Calculated properties

derived from displacements and Berry phases for the dielectric response (r2SCAN+U) predicts that triclinic GaTiF6 (P-1, #2) has a lowest IR-active phonon frequency of 172 cm^-1.
r2SCAN+rVV10 gives cubic Ti3Sn (Pm-3m, #221) a CIELAB a* − b* of -6.4.
Boltzmann equation in r2SCAN, with Zn's mass set to 24.3 predicts that tetragonal MgZnS2 (P-4m2, #115) (temperature: 300, mass of: Zn, mass: 24.3) has a wave-like tunneling fraction of the lattice thermal conductivity at room temperature from the Boltzmann transport equation in r2SCAN with the mass of one element altered of 0.31 %, a four-phonon scattering fraction for heat-carrying modes at room temperature from the Boltzmann transport equation with r2SCAN and an altered atomic mass for one element of 13.0 %, a phonon mean free path at 50% cumulative lattice thermal conductivity at room temperature (BTE, r2SCAN, one element's mass changed) of 77.4 nm, an a-axis lattice thermal conductivity κ_lat at room temperature with mass substitution on one element (r2SCAN, phonon BTE) of 35.74 W/m·K, a b-direction κ_ph at room temperature from the Peierls–Boltzmann equation at the r²SCAN level, with one element assigned a different atomic mass of 35.74 W/m·K and a c-axis lattice thermal conductivity at room temperature from the Boltzmann transport equation in r2SCAN with the atomic mass of one element altered of 31.44 W/m·K.
DFT-r2SCAN gives tetragonal Li8CaZn4 (I4/mmm, #139) a r2SCAN resistivity of a square wire of width 8 nm at room temperature, including any spin-orbit correction of 13.4 μΩ-cm, a τ_Drude (300 K, r2SCAN, SOC-corrected where applicable) of 9.4 fs, a phonon-limited resistivity at 77 K from the Ziman formula (r2SCAN, including any spin-orbit correction) of 2.28 μΩ-cm, a plasma frequency (r2SCAN, with any SOC correction) of 6.03 eV, a temperature coefficient of the phonon-limited resistivity at room temperature (r2SCAN, with any spin-orbit correction) of 0.370 % per K and a r2SCAN electrical resistivity anisotropy ratio (max/min, including any SOC correction) of 2.84.
DFT-r2SCAN gives cubic Pu3Al (Pm-3m, #221) a crystal density of 12.58 g cm⁻³, a ΔE vs. competing phases of -125 meV per atom, a cohesive energy per atom of 3.65 eV/atom and a DOS(E_F) of 0.66 per eV per atom. In experiments on Pu3Al (SrPb3 type, P4/mmm), the density is 13.45 g/cm³ (X-ray diffraction).
G0W0 with the Wannier-Mott model (from r2SCAN) predicts that orthorhombic MgCd2S3 (Cmc2_1, #36) (remark: with the binding by the Wannier-Mott model) has a calculated optical band gap (G0W0-BSE) of 3.35 eV and a lowest direct excitonic transition energy from G₀W₀ and the Bethe–Salpeter equation of 3.35 eV.
DFT-r2SCAN predicts that tetragonal Y2ReO5 (P4/n, #85) has a G of 70 GPa and a Young's modulus of elasticity of 181 GPa.
AMSET without the carriers' screening of phonons (r2SCAN's bands fitted to HSE06's, with spin-orbit coupling) gives chalcopyrite-type ZnGeP2 a μ_n at room temperature from AMSET of 708 cm²/Vs, a peak n-type thermoelectric power factor S²σ at room temperature from AMSET of 34.1 μW/(cm K²), a thermoelectric power from AMSET for 10¹⁹ electrons/cm³ at room temperature of -277 μV K⁻¹, a maximum n-type thermoelectric figure of merit at room temperature for an assumed κ_L of 0.66, an AMSET electron mobility along the second-best axis at room temperature of 564 cm²/Vs and an electron POP scattering rate at room temperature (undoped crystal) of 6.3 per ps.
DFT-r2SCAN gives monoclinic ZnSnO2 (C2/m, #12) a bulk modulus B_0 of 48 GPa.
DFT-r2SCAN predicts that cubic Ni2Zn3Si (Fd-3m, #227) has a transport spin polarization (negative if minority spins dominate) of 0.00 %, a min. plasma freq. over all directions of 4.85 eV, an ω_p (maximum over directions) of 4.85 eV, a ρ_0λ of 13.2 10⁻¹⁶ Ω m², a (ρλ)_min (best transport axis) of 13.2 10⁻¹⁶ Ω m² and a highest ρλ among the transport axes of 13.2 10⁻¹⁶ Ω m².
DFT-r2SCAN gives monoclinic Li2TiO3 (C2/m, #12) a bulk modulus B_0 of 120 GPa.
DFT-r2SCAN gives the (10-10) surface plane of hexagonal Ta3GeC2 (P6_3/mmc, #194) a vacuum work function of 3.71 eV.